Computed values

Br⁻ formation from gaseous PdBr2 by electron-induced ion-pair dissociation, leaving PdBr⁺ by PBE0-D3(BJ)//ωB97X-D3(BJ) (remark: not checked against measurements) -> thermochemical threshold at 0 K 7.81 eV
amorphous InGaZnO4, O atom (bonded to 1 In, 1 Ga and 1 Zn; 3.14 Å from the defect) at an O vacancy holding one H (charge -1; as H on metal; the missing O was bonded to 1 In, 1 Ga and 1 Zn; nearest metals Zn at 2.0 Å, In at 2.1 Å, Ga at 2.2 Å, Ga at 2.6 Å and Ga at 2.9 Å) by r²SCAN (remark: such values missed their lab check; a learned potential made the glass; it may ionize in a larger cell; metals trap two of the electrons, and in HSE06 such forms are almost never as stable as charge +1) -> ¹⁷O C_Q 4.76 MHz, EFG asymmetry parameter η 0.88
monoclinic HfO2, space group P21/c, with Ce substituted on 6.25% of the cation sublattice, coherent with the (111) plane of the polar phase at 0% biaxial strain, in its own most stable orientation, one SQS supercell (Hf30Ce2O64) by r²SCAN+rVV10 (remark: the monoclinic phase is strongly distorted) -> Z*(Ce), mean 5.38 e, Z*(Hf), mean 5.24 e, Z*(O), mean -2.62 e
Rh(CH2CHCH2)(CH2CHCH)* → Rh(CH2CHCH2)* + CH2CHCH* on Si-terminated RhSi(011) (MnP type, lattice parameters b < a < c) by harmonic transition-state theory on RPBE//rev-vdW-DF2 (remark: the saddle has no imaginary mode on a rigid slab; the barrier may be too low, as DFT didn't follow the whole path) -> 200 °C forward rate constant, log10(k/s⁻¹) 11.5, 300 °C forward rate constant, log10(k/s⁻¹) 11.9, 400 °C forward rate constant, log10(k/s⁻¹) 12.1, log10 of the backward rate constant in site⁻¹ s⁻¹ at 300 °C and unit coverages 6.2
cubic GaP, P self-interstitial (P_i), charge 0, spin 1/2, about Cs symmetry, nucleus: P with 4 Ga at 2.33 to 2.37 Å, 4.66 Å from the atom with the most spin, mean of 2 alike by DD-PBE0 on HSE06 geometries -> Voronoi spin population of the atom 0.030 electrons
AlN(0001) surface terminated by NH2 on three quarters of the top Al and by NH3 on the remaining quarter, reaction MoCl5 → MoCl4(NH)* + Cl* (in which its Mo-Cl bond parts, with what it took from the surface in brackets), A = 1.00 nm² per cell by HSE06-D3(BJ)//r²SCAN+rVV10 (remark: r2SCAN+rVV10 missed its lab check on barriers; other bonds change too; the polar slab has an unscreened field) -> apparent activation energy relative to the separated reactants -0.03 eV
wurtzite GaN in which Be replaces 8.33% of the cations and O replaces 8.33% of the anions, fully relaxed Ga44Be4N44O4 supercell, one special quasi-random structure by r²SCAN+rVV10 -> effective CN of O 3.7, mean bond length around O 1.959 Å
amorphous HfO2 film surface with an areal OH density of 6.7/nm², reaction PCl3 → PCl2* + Cl*, 1.19 nm² surface unit cell, gas-phase pressure of 10 Pa by transition-state theory on rev-vdW-DF2//r²SCAN+rVV10 (remark: this method missed its lab check on sticking probabilities; an unconfirmed saddle; one patch of a glass that a learned potential made; other bonds change too; the product can fall back, so it assumes a further step that takes 1 s; with estimated vibrations) -> log10 of the site-normalized net reaction rate in s⁻¹ at 150 °C, with competing channels neglected 1.9, log10 of the site-normalized net reaction rate in s⁻¹ at 250 °C, with competing channels neglected 1.3, log10 of the site-normalized net reaction rate in s⁻¹ at 350 °C, with competing channels neglected 0.3, log10 of the site-normalized net reaction rate in s⁻¹ at 450 °C, with competing channels neglected -1.4
Zr site occupied by La in a stack of amorphous ZrO2 between two TiN(001) contacts with an extra 5.2 O per nm², N = 8.6×10¹³ cm⁻², a-ZrO2 site coordinated to 6 O, 8.9 Å from the electrode's outermost plane at interface 1 by HSE06 (remark: one site in one model) -> defect charge state with EF aligned to the electrode Fermi level -1 e, number of electrons transferred from the defect to the electrode (Bader) -0.37, d(La–O), shortest bond of the La atom 2.28 Å, QTAIM atomic charge of La 2.21 e
HfZrO4 (P-1, No. 2), substitutional Ti on the Zr site (Ti_Zr), ordered phase of the alloy by r²SCAN -> Bader charge of the Ti atom in charge state 0 2.35 e, Bader charge of the Ti atom in charge state -1 2.05 e, Bader charge of the Ti atom in charge state -2 1.73 e
cubic GaAs, substitutional Li on the Ga site (Li_Ga), 1×10²⁰ cm⁻³ of defects in the -2 charge state, neglecting phonon-carrier scattering by HSE06 (partly with r²SCAN force constants) + T-matrix and Boltzmann transport (remark: the same calculation in r2SCAN missed its lab check on dopants that give free carriers; the change in the bonds probably reaches beyond the atoms calculated; from a small supercell, whose images affect the defect strongly) -> mean phonon-defect scattering rate at 0.5 THz (mass perturbation only) 0.0082 ns⁻¹, mean phonon-defect scattering rate at 1 THz (mass perturbation only) 0.14 ns⁻¹, mean phonon-defect scattering rate at 1.5 THz (mass perturbation only) 0.84 ns⁻¹, mean phonon-defect scattering rate at 2 THz (mass perturbation only) 4.4 ns⁻¹, mean phonon-defect scattering rate at 3 THz (mass perturbation only) 39 ns⁻¹, mean phonon-defect scattering rate at 4 THz (mass perturbation only) 20 ns⁻¹
the gas-phase reaction BH3 → BH + H2 by rev-vdW-DF2//PBE0-D3(BJ) (remark: not checked against measurements) -> heat of reaction, ΔH, at 298 K 353.6 kJ/mol